{"compound": "lead titanium oxide (PbTi2O5)", "space_group": "Pmmn, no. 59", "method": "DFT (r2SCAN)", "dω/dP of the highest-frequency phonon [cm-1/GPa]": -0.2, "mode Grüneisen parameter of the highest-frequency phonon": -0.01, "minimum of −∂ln ωi/∂ln V over modes with ωi ≥ 50 cm-1": -0.5, "bulk modulus B [GPa]": 29}
{"compound": "magnesium ruthenium oxide (MgRu2O6)", "space_group": "P-31m, no. 162", "system": "temp. 600 K", "method": "DFT (r2SCAN)", "lattice heat conductivity [W m-1 K-1]": 2.5, "lattice thermal conductivity κl in the absence of isotopic disorder [W m-1 K-1]": 2.5, "lattice thermal conductivity at a grain size of 100 nm [W m-1 K-1]": 2.2, "thermal diffusivity due to phonons [mm²/s]": 0.71, "isochoric heat capacity per unit volume [MJ/(m³ K)]": 3.50, "heat-capacity-weighted anharmonic linewidth (% of frequency)": 5.9}
{"compound": "ordered Ba0.5Sr0.5As", "space_group": "P-62m, no. 189", "method": "r2SCAN+rVV10", "volume [Å^3/atom]": 33.3}
{"compound": "ZrPN3", "space_group": "C2/c, no. 15", "system": "electrons as charge carriers", "method": "r2SCAN + SOC", "thermopower S with 1e+18 carriers/cm³ at 900 K [uV/K]": -709, "thermopower S with 1e+19 carriers/cm³ at 900 K [uV/K]": -511, "thermopower S with 1e+20 carriers/cm³ at 900 K [uV/K]": -313, "thermopower S with 1e+21 carriers/cm³ at 900 K [uV/K]": -121}
{"compound": "Mg14FeVO16", "space_group": "Pmmm", "method": "r2SCAN+U and HSE06", "high-frequency dielectric constant": 3.23, "vibrational part of the static dielectric constant": 6.86, "refractive index": 1.80, "optical anisotropy Δn": 0.033, "below-gap reflectance": 0.081, "electronic part of the polarisability (αel) [Å³ per formula unit]": 30.7}
{"compound": "Ga2GeO5", "space_group": "Pnnm, no. 58", "method": "DFT (r2SCAN)", "strongest infrared line wavenumber [cm-1]": 466, "integrated intensity of the strongest infrared absorption band [km/mol]": 739, "total infrared intensity [km/mol]": 5120, "maximum polar-mode LO frequency ωLO [cm-1]": 864}
{"compound": "bismuth aluminum selenide (BiAlSe3)", "space_group": "Ama2, no. 40", "method": "r2SCAN and r2SCAN+rVV10", "largest electro-optic tensor element rij [pm/V]": 3.56, "largest product of the cubed refractive index and the Pockels coefficient [pm/V]": 65.8, "largest electro-optic n³r normalised to the permittivity along the field [pm/V]": 7.47}
{"compound": "sodium telluride (Na2Te)", "space_group": "Fm-3m, no. 225", "method": "r2SCAN+rVV10 and r2SCAN", "effective longitudinal optical phonon frequency [meV]": 24}